WC predicts that orthorhombic Re$_{5}$Si (space group Cmmm, No. 65) (in the unit cell of Re$_{5}$Ga) has a calculated energy band gap of 0.0 eV.

LDA predicts that monoclinic Sn$_{2}$MgBr$_{6}$ (space group C2/m, No. 12) has a hole effective mass (harmonic mean over directions) of 0.960 m₀, a shear modulus (VRH average) of 11.95 GPa, a modulus of elasticity (Hill average) of 31.67 GPa and a VRH Poisson's ratio of 0.326.